First-principles data

ZrVB4 (space group Immm, #71) by PET-OMat-S (machine-learned potential) → bulk modulus B0 244 GPa
Y3RuNi2 (space group P4/mmm, #123) by HSE06 → bulk modulus B0 95 GPa
Zr3In (space group P63/mmc) by PBEsol → bulk modulus B0 105 GPa
Ta2NbV3Mn6 (space group Cmmm) by MACE-MPA-0 (machine-learned potential) → bulk modulus B0 241 GPa
Ta2WTi3 (space group Amm2, #38) by PET-MAD-S 1.6 (machine-learned potential) → bulk modulus B0 136 GPa
BaLaZn3In (space group P3m1, #156) by HSE12 → bulk modulus B0 39 GPa
KBa2SbO (space group P4/mmm) by PBEsol → bulk modulus B0 41 GPa
YRhNi (space group Imma) by PET-OMat-S (machine-learned potential) → bulk modulus B0 130 GPa